Simulation summary

| Formula | Symmetry | System | Functional | Remark | Result |
|---|---|---|---|---|---|
| gaseous Mg(SH) | - | name: (sulfanyl)magnesium | ωB97X-D3(BJ) | - | zero-point energy correction 0.227 eV |
| hydroxylated α-Al2O3(0001), with 15.3 bridging OH per nm² | - | surface Al atom (bonded to 6 O, and to Al of the adsorbate; 3.1 Å below the adsorbate-free surface's top heavy atom) beside the adsorbed product of the step O-H* + (O)2AlCl* → (O)3Al* + HCl (earlier: AlCl3 monomer binds at O-H and loses Cl as HCl, then the grafted group loses Cl as HCl to another O-H), coverage 0.73 per nm² | HSE06 ΔSCF on r2SCAN+rVV10 geometries | its lab check passed, but had no case like this; its calibration, in a metal, may not carry over; the product may have lower forms | Al 2p3/2 core-level binding energy (CLBE, from the surface's pre-adsorption vacuum level, aligned to one measured peak) 77.52 eV |
| ZnInGaO4 | R3m | interstitial As | r2SCAN with HSE06 band edges | a lower state may be missing; the guest may have taken a host atom's site | upper limit of the stable charge-state range 5 e |
| N on O's site in amorphous In-Ga-Zn oxide (In:Ga:Zn = 2:1:1) | - | at an O site originally bonded to Ga at 1.86 Å, Ga at 1.90 Å, In at 2.05 Å | DD-PBE0 | a learned potential made the glass; not checked against measurements, and a related check on crystals missed; one site in one model | trap depth Ec − Et (1+/1−) 1.06 eV; trap level Et − Ev (1+/1−) 2.26 eV |
| NiSi | Pnma | free-standing 1.17 nm thick (010) film, 7 atomic layers, with 3.5 N atoms/nm² adsorbed in an ordered layer on the top face, 300 K, current along [001] | r2SCAN | not checked against measurements | ballistic conductance per unit width at E − EF = -0.2 eV 4.90 G₀/nm; ballistic conductance per unit width at E − EF = -0.1 eV 4.69 G₀/nm; ballistic conductance per unit width at E − EF = +0.1 eV 4.87 G₀/nm; ballistic conductance per unit width at E − EF = +0.2 eV 4.71 G₀/nm |
| HF-mediated Si–O bond scission in the SiO2 model cluster Si(OH)3-OSiH3 in water | - | no further explicit waters, etchant at 1 mol/L, associative path | r2SCAN-D4/SMD//B3LYP-D4 | this method missed its lab check; the change with temperature is unreliable | base-10 logarithm of the per-bond Eyring rate in s⁻¹ at 80 °C and an etchant concentration of 1 mol L⁻¹ -1.5 |
| amorphous In-Ga-Zn-O (In:Ga:Zn = 3:1:1) | - | O atom (bonded to 1 In and 2 Zn; 3.20 Å from the defect) at interstitial H (charge +1; as a hydroxyl; nearest metals In at 2.6 Å, In at 2.7 Å, In at 2.8 Å, Ga at 2.8 Å and In at 3.0 Å) | r2SCAN | not checked against measurements; a learned potential made the glass; without the cell's charged background, about 0.2 eV higher per unit of positive charge; with the core hole its sign may differ | initial-state ΔBE(O 1s) vs. the O mean in the defect-free film -0.36 eV; initial-state oxygen 1s core-electron binding energy minus that of the same atom without the defect 0.22 eV |
| mixed OH- and H-terminated Si(100)-(2×1), one of each on every dimer, OH all on one side of the dimer row | - | reaction O-H* + O-MoO2Cl* → (O)2MoO2* + HCl (later ligand exchange; following O-H* + MoO2Cl2 → O-MoO2Cl* + HCl; the grafted Mo is bonded to one O of the surface), 1.18 nm² cell | ωB97M-V//r2SCAN+rVV10 | not checked against measurements | reaction energy including product desorption 0.71 eV; pre-desorption reaction energy (to adsorbed products) 0.48 eV; ΔE_des of the gaseous product 0.23 eV |
| m-hafnium(IV) oxide | - | S incorporated on the O sublattice next to an interstitial H atom, charge +1, on the O site with 3 Hf at 2.04 to 2.14 Å | r2SCAN | such values missed their lab check, which had only other elements; the frozen core may make Hf's shifts 10 to 20% too large | initial-state Hf 4f BE shift vs. pristine bulk (one atom, 1.9 Å from defect center) 0.25 eV; initial-state Hf 4f BE shift vs. pristine bulk (one atom, 2.4 Å from defect center) 0.52 eV; initial-state Hf 4f BE shift vs. pristine bulk (one atom, 2.9 Å from defect center) 0.40 eV; initial-state Hf 4f BE shift vs. pristine bulk (one atom, 3.0 Å from defect center) 0.31 eV; initial-state Hf 4f BE shift vs. pristine bulk (one atom, 4.2 Å from defect center) 0.12 eV; initial-state Hf 4f BE shift vs. pristine bulk (one atom, 4.4 Å from defect center) 0.17 eV |
| Ru(0001), with a quarter layer of O in hcp hollows (2×2) | - | O atom (bonded to H and C, and to Ru of the surface; donating an H bond to O) of intact adsorbed BuOH, coverage 0.99 per nm² | r2SCAN ΔSCF on r2SCAN+rVV10 geometries | its lab check passed, but had no case like this | O 1s core-electron binding energy (CEBE) from EF on a scale anchored to one measured line 532.87 eV |
| single Cl atom on a pristine freestanding 1H-WS2 monolayer | - | - | HSE06-D3(BJ) on r2SCAN+rVV10 geometries | r2SCAN+rVV10 missed the one such barrier measured; the atom probably desorbs more easily than it passes; partly strain, at r2SCAN+rVV10's lattice constant | through-sheet diffusion barrier measured from the landing position 8.38 eV |
| [SnCl2(OH)4]²⁻ in aqueous solution | - | octahedral, singlet | B3LYP-D4/C-PCM with no outer waters | - | highest vibrational wavenumber in the harmonic approximation 3803 cm⁻¹ |
| V_O in a-In-Ga-Zn-O (In:Ga:Zn = 5:1:3) | - | 168-atom sample no. 5 | HISS + transition-state theory with r2SCAN prefactors | a learned potential made the glass; not checked against measurements | log10 of the defect diffusion coefficient in cm²/s at 100 °C, with the Fermi level at the CBM and trapping at charge 0 -20.6; log10 of the defect diffusion coefficient in cm²/s at 200 °C, with the Fermi level at the CBM and trapping at charge 0 -16.8; log10 of the defect diffusion coefficient in cm²/s at 300 °C, with the Fermi level at the CBM and trapping at charge 0 -14.2; log10 of the defect diffusion coefficient in cm²/s at 400 °C, with the Fermi level at the CBM and trapping at charge 0 -12.4 |
| atomic Cl adsorbed on 4H-SiC(0001), with one OH on each top Si atom | - | coverage 1.02 per nm² | r2SCAN+rVV10 | a self-trapped state could be lower; the gap nearly closes, so it's sensitive to the cell and method; an idealized termination | shortest donor-H-to-acceptor distance in O-H···Cl hydrogen bonds from the surface 1.87 Å |
| amorphous In-Ga-Zn-O (In:Ga:Zn = 1:2:1) | - | O atom (bonded to 2 In and 1 Ga; to 1 In and 2 Ga without the defect; 1.98 Å from the defect) at an O vacancy (charge +2; the missing O was bonded to 1 In and 2 Ga; nearest metals In at 1.8 Å, Ga at 1.9 Å, Ga at 2.2 Å, Ga at 3.5 Å and Zn at 3.7 Å) | r2SCAN | not checked against measurements; a learned potential made the glass; includes a lasting rearrangement of the glass; without the cell's charged background, about 0.2 eV higher per unit of positive charge; with the core hole its sign may differ | initial-state ΔBE(O 1s) vs. the O mean in the defect-free film 0.23 eV; initial-state oxygen 1s core-electron binding energy minus that of the same atom without the defect 0.03 eV |
| amorphous In-Ga-Zn-O (In:Ga:Zn = 5:1:6) | - | Zn atom (neighbours O at 1.88, 1.93, 1.98 and 2.07 Å; nearest metal Zn at 2.74 Å; 4.34 Å from the defect) at interstitial H (charge 0; as H on metal; nearest metals Zn at 1.7 Å, Zn at 2.0 Å, Zn at 2.5 Å, In at 2.6 Å and Zn at 3.0 Å) | r2SCAN | a learned potential made the glass; the structure isn't a minimum in HSE06; the isotropic part lacks core polarization; this form is never the stable one in HSE06 | a_iso(⁶⁷Zn) -11.0 MHz; smallest-magnitude principal component of the zinc-67 hyperfine interaction -5.6 MHz; ⁶⁷Zn hyperfine principal value (intermediate in magnitude) -12.4 MHz; ⁶⁷Zn hyperfine principal value (largest in magnitude) -15.0 MHz |
| the reaction Ti(N(CH3)2)4* → Ti(N(CH3)2)3* + N(CH3)2* on Si-terminated C54-TiSi2(111) precovered with 8.8 Cl per nm² | - | 1.82 nm² cell | RPBE//rev-vdW-DF2 | the surface itself rearranges; an adsorbed state may be short-lived; only a state on top of the layer, and a chemisorbed one may have been missed; the layer rearranges into a higher form than its reference, and a lower one may exist; may include a further rebuilding of the surface; only an estimate, as no saddle converged; the reactant is unbound in this method, so this means little | activation energy from the adsorbed reactant 2.20 eV |
| nitrided SiO2 layer on (001)-oriented Si | - | added F atom (bonded to 1 Si at 1.58 Å; 5.1 Å into the amorphous SiO2 from the interface) at a Si dangling bond (backed by three O) with added F (charge 0; 5.6 Å into the amorphous SiO2 from the interface) in a stack | PBEsol ΔSCF on HSE06 geometries | atoms' shifts narrowly missed their lab check; one small model of the interface | E_VBM(Si) − ECL(F 1s), calibrated to one experimental line 686.71 eV |
| La4C2Br5 | Immm | r2SCAN structure, axes a < b < c | HSE06 | without dispersion, so weakly bound layers or chains may lie too far apart | mean Fermi velocity vF 5.26 ×10⁵ m/s |
| amorphous In-Ga-Zn-O (In:Ga:Zn = 2:1:2) | - | O atom (bonded to 2 Ga and 1 Zn at 1.82 to 1.99 Å), defect-free, quenched sample 1 | r2SCAN with semicore states | such values missed their lab check; a learned potential made the glass | ¹⁷O quadrupole coupling C_Q (eQV_zz/h) 4.39 MHz |
| the gas-phase insertion MoH2Cp2 + SiH2 → MoH(SiH3)Cp2 | - | - | ωB97X-D3(BJ) | - | molar reaction entropy ΔrS at T = 298 K and p = 1 bar -160.6 J/(mol K); ΔZPE of reaction 17.6 kJ/mol |
| wurtzite GaN | P63mc | Mn on Ga's site, charge -1, spin 5/2, about C3v symmetry, nucleus: N with 3 Ga at 1.90 to 1.91 Å and 1 Mn at 2.07 Å, 2.07 Å from the atom with the most spin, mean of 3 alike | HSE06 | - | local p-channel spin population (PAW-sphere projection) 0.017 electrons |
| octafluorocyclobutane adsorbed on Si0.5Ge0.5(100)-(2×1), with one Cl on each dimer atom | - | coverage 0.82 per nm², intact | ωB97M-V//r2SCAN+rVV10 | not checked against measurements; one random arrangement of the alloy | electronic adsorption energy ΔE_ads, exothermic negative -0.26 eV |
| wurtzite-type ZnO containing Ti at 2.08% of cation sites and charge-balancing cation vacancies at 2.08% of cation sites | - | stress-free, one quasi-random Zn46TiO48 cell, single domain | r2SCAN+rVV10 | - | e33 (clamped-ion) -0.68 C m⁻²; internal-strain contribution to the piezoelectric constant e33 1.99 C m⁻²; clamped-ion elastic modulus C33 307 GPa |
| short-circuited TaC(111)/wz-AlN(0001)/TaC(111) heterostructure with each electrode terminated by its C plane | - | 8 cation planes thick, rock-salt TaC strained to fit the film, abrupt single-domain model | PBEsol with a finer k-mesh on r2SCAN+rVV10 geometries | the same calculation in HSE06 missed its lab check | electron barrier height for polarization directed away from the interface 1.29 eV; n-type Schottky barrier with polarisation pointing towards the interface 2.87 eV; Φp (P pointing away from the interface) 2.98 eV; Φp (P pointing toward the interface) 1.39 eV |
| a-SiO2 with an OH site density of 4.1 sites/nm² | - | reaction O-H* + RuCpEt(CO)2 → O-Ru(C5H5)(CO)2* + C2H6 (RuCpEt(CO)2 = dicarbonyl(cyclopentadienyl)(ethyl)ruthenium) at a full inhibitor layer of (dimethylamino)trimethylsilane (bound by SiMe3(NMe2) + H* → SiC3H9* + C2H7N; 2.8 per nm²), less one molecule per cell,, 1.45 nm² cell, gas at 10 Pa | transition-state theory on rev-vdW-DF2//r2SCAN+rVV10 | not checked against measurements; a spectator ligand has slipped on or left its metal; one patch of a glass that a learned potential made; the slab has a lower form; with estimated vibrations | log10 of the rate constant from the adsorbed state in s⁻¹ at 250 °C -12.8 |
| gas-phase protolysis Co(acac)2 + HCOOH → Co(HCOO)(acac) + Hacac | - | Hacac: acetylacetone (enol), acac: acetylacetonate | ωB97X-D3(BJ) | - | molar reaction entropy ΔrS at T = 298 K and p = 1 bar 19.8 J/(mol K); ΔZPE of reaction 0.3 kJ/mol |
| gas-phase ligand-transfer reaction leading from TaF5 + Al(N(CH3)2)3 to Ta(N(CH3)2)F4 + Al(N(CH3)2)2F | - | - | r2SCAN-D4//ωB97X-D3(BJ) | not checked against measurements | ΔHr(T = 298 K) -50.9 kJ/mol |
| clean TiN(100) | - | MoCl5 adsorbed on a full inhibitor layer of pyridine (bound by pyridine → C5H4N* + ½ H2; 4.5 per nm²), 1.78 nm² cell | transition-state theory on rev-vdW-DF2//r2SCAN+rVV10 | not checked against measurements; each molecule is taken to wait as the bound ion; its electronic state is in doubt; the adsorbed precursor is ionized, so this holds only at about one per cell; with estimated vibrations | Arrhenius activation energy Ea,des for desorption of the intact molecule, T = 400 °C 1.82 eV; common logarithm of k_des in s⁻¹ for the molecularly adsorbed species leaving intact at 250 °C -0.7; common logarithm of k_des in s⁻¹ for the molecularly adsorbed species leaving intact at 400 °C 3.2; common logarithm of k_des in s⁻¹ for the molecularly adsorbed species leaving intact at 550 °C 5.7 |
| elemental tantalum (Ta) | Im-3m, cubic | under a constant hydrostatic tension of 2 GPa, in tension along [111], other stresses relaxed, stress and strain counted from the hydrostatic state | r2SCAN | - | true tensile stress at 1% strain 1.93 GPa; true tensile stress at 2.5% strain 4.88 GPa; true tensile stress at 5% strain 9.18 GPa; true tensile stress at 7.5% strain 11.7 GPa; true tensile stress at 8.8% strain 12.0 GPa |
| Mo (110), bare | - | reaction MoO2Cl2 → MoOCl2* + O* at a full inhibitor layer of 3-hexyne (bound by hexyne → C6H9* + ½ H2; 3.3 per nm²), 1.54 nm² cell | rev-vdW-DF2//r2SCAN+rVV10 | not checked against measurements; other bonds change too | adsorbed-product state energy with respect to the isolated reactants -2.33 eV |
| β-Si3N4(0001) with 6.0 NH2 and 6.0 NH per nm² | - | Zr atom (in C7H13N2Zr; bonded to 2 N and 5 C, and to N of the surface) of the adsorbed product of the step N-Zr(C5H5)(NMe2)2* + NH3 → N-Zr(C5H5)(NH2)(NMe2)* + HNMe2 (earlier: ZrCp(NMe2)3 binds at N-H and loses NMe2 as HNMe2), coverage 0.67 per nm² | PBEsol ΔSCF on r2SCAN+rVV10 geometries | not checked against measurements; the product may have lower forms; less sure for a transition metal in a compound | core-level Zr 3d5/2 binding-energy shift (relative to Zr bonded to 3 N and 5 C in gaseous ZrCp(NMe2)3) -0.88 eV |